| Formula | Symmetry | Case | Method | Result |
|---|---|---|---|---|
| Ta₂VW₃ | P4/mmm | - | PBEsol | volume 15.8 Å³/atom |
| Al₇P₆Sb | Cm | under 2 GPa pressure | PBEsol | calculated band gap 0.39 eV |
| Zr₈SiC₃ | R3̄m | under 4 GPa pressure | PET-MAD-S 1.6 (machine-learned potential) | volume 18.3 Å³/atom |
| SiH8 | I-4m2 | at 2 GPa | LDA | lowest optical phonon at the zone centre (negative if imaginary) 107.6 cm⁻¹ |
| ordered In₀.₇₅Ga₀.₂₅As₀.₅Sb₀.₅ | Pmm2 | - | N12 | lowest optical phonon at the zone centre (negative if imaginary) 34.85 cm⁻¹ |
| Li₂CeN₂ | P3̄m1 | - | PBEsol | calculated band gap 1.21 eV |
| Ru₂CoNiAl₄ | P4/mmm | ordering with P4/mmm symmetry, 100% of pairs unlike | r²SCAN | volume 12.4 Å³/atom |
| Mo3Co3Al2 | R32 | - | PBEsol | density of states within about 0.2 eV of the Fermi level 0.863 states/eV per atom |
| Cs2MnF4 | I4/mmm | - | PBEsol | volume 19.3 Å³/atom |
| BaYPdNiO₅ | P4mm | - | vdW-DF | density of states within about 0.2 eV of the Fermi level 0.288 states/eV per atom |
| SrLaPt2P2 | P-3m1 | -1% biaxial strain in the (0001) plane | MS-PBEl | volume 21.4 Å³/atom |
| Sc₃Pd₂Ga₄ | P6̄ | - | HISS+SOC | calculated band gap 0.00 eV |